First-principles data

Task: estimate the harmonic transition-state theory on RPBE//rev-vdW-DF2 result for HCHO* → HCO* + H* on Ru(0001) precovered with 5.9 C<sub>2</sub>H<sub>5</sub>/nm² (1.02 nm² surface supercell) (remark: the reactant is unbound in this method, so this means little).
Answer: log10 of the forward rate coefficient in s⁻¹ at 200 °C 11.5, log10 of the forward rate coefficient in s⁻¹ at 300 °C 11.9 and log10 of the forward rate coefficient in s⁻¹ at 400 °C 12.1

Task: estimate the harmonic transition-state theory on optB88-vdW//rev-vdW-DF2 result for the reaction (CH3)2NNH2* → N(CH3)2* + NH2* on Mo(110) precovered with 1.7 PhEt per nm² (1.75 nm² cell, PhEt: ethylbenzene) (remark: the same calculation in rev-vdW-DF2 missed its lab check on clean surfaces' barriers; the search may have missed a lower arrangement of the layer; may be too fast, as any rise to the separated fragments isn't counted).
Answer: log10 of the forward rate coefficient in s⁻¹ at 200 °C 10.2, log10 of the forward rate coefficient in s⁻¹ at 300 °C 10.8 and log10 of the forward rate coefficient in s⁻¹ at 400 °C 11.3

Q: What does harmonic transition-state theory on RPBE//rev-vdW-DF2 give for the reaction Zr(cyclo[CCHCHCHCH])* → Zr* + cyclo[CCHCHCHCH]* on Al-terminated D023-ZrAl3(110)?
A: The log10 of the forward rate coefficient in s⁻¹ at 200 °C is -11.0, the log10 of the forward rate coefficient in s⁻¹ at 300 °C is -6.7, the log10 of the forward rate coefficient in s⁻¹ at 400 °C is -3.8 and the log₁₀(k_−1/s⁻¹), reverse step, per site with θ = 1 for each reacting adsorbate, T = 300 °C is 6.1.

Task: estimate the harmonic transition-state theory on optB88-vdW//rev-vdW-DF2 result for the reaction CH3CH2OH* → CH2CH2OH* + H* on Rh(111) precovered with 3.0 PF3 per nm² (1.01 nm² cell) (remark: the same calculation in rev-vdW-DF2 missed its lab check on clean surfaces' barriers).
Answer: log10 of the forward rate coefficient in s⁻¹ at 200 °C 5.8, log10 of the forward rate coefficient in s⁻¹ at 300 °C 6.9, log10 of the forward rate coefficient in s⁻¹ at 400 °C 7.7 and log₁₀(k_−1/s⁻¹), reverse step, per site with θ = 1 for each reacting adsorbate, T = 300 °C 7.5

Task: estimate the harmonic transition-state theory on rev-vdW-DF2 result for Al(CH<sub>3</sub>CH(CH<sub>2</sub>)CH<sub>3</sub>)2(EtCp)(a) → Al(CH<sub>3</sub>CH(CH<sub>2</sub>)CH<sub>3</sub>)(EtCp)(a) + CH<sub>3</sub>CH(CH<sub>2</sub>)CH<sub>3</sub>(a) on aluminum-terminated NiAl(100) (remark: this method missed its lab check on barriers; a bond is so stretched that an adsorbate may be little more than its pieces; an adsorbate's ring lies on the surface, and has nearly left its metal; no saddle was found on the path).
Answer: log10 of the forward rate coefficient in s⁻¹ at 200 °C 12.7, log10 of the forward rate coefficient in s⁻¹ at 300 °C 12.9 and log10 of the forward rate coefficient in s⁻¹ at 400 °C 13.0

Task: estimate the harmonic transition-state theory on optB88-vdW//rev-vdW-DF2 result for the reaction Ru(chd)(CO)3* → Ru(chd)(CO)2* + CO* on Al-terminated RuAl(100) precovered with 1.2 chd per nm² (1.61 nm² cell, chd: 1,3-cyclohexadiene) (remark: the same calculation in rev-vdW-DF2 missed its lab check on clean surfaces' barriers; the saddle has no imaginary mode on a rigid slab; DFT didn't follow the whole path; may be too fast, as any rise to the separated fragments isn't counted).
Answer: log10 of the forward rate coefficient in s⁻¹ at 200 °C 1.9, log10 of the forward rate coefficient in s⁻¹ at 300 °C 3.8 and log10 of the forward rate coefficient in s⁻¹ at 400 °C 5.1

Q: What does harmonic transition-state theory on r2SCAN+rVV10//rev-vdW-DF2 give for the reaction Hf(CH3)2Cp2* + H* → Hf(CH3)Cp2* + CH4* on Hf/N-terminated HfN(100) (remark: the same calculation in rev-vdW-DF2 missed its lab check on barriers; an adsorbed state has a lower form, perhaps behind a barrier; further bonds break past the saddle)?
A: The log10(k<sub>f</sub>/s⁻¹) at 200 °C, per site at unit coverages is -7.3, the log10(k<sub>f</sub>/s⁻¹) at 300 °C, per site at unit coverages is -3.9 and the log10(k<sub>f</sub>/s⁻¹) at 400 °C, per site at unit coverages is -1.6.

Q: What does harmonic transition-state theory on rev-vdW-DF2 give for the reaction Cu(acac)* → Cu* + acac* on Al/Cu-terminated η2-CuAl(001) (axes b < c < a) (acac: acetylacetonate) (remark: this method missed its lab check on barriers)?
A: The log10 of the forward rate coefficient in s⁻¹ at 200 °C is 7.9, the log10 of the forward rate coefficient in s⁻¹ at 300 °C is 9.1, the log10 of the forward rate coefficient in s⁻¹ at 400 °C is 9.9 and the log₁₀(k_−1/s⁻¹), reverse step, per site with θ = 1 for each reacting adsorbate, T = 300 °C is 8.1.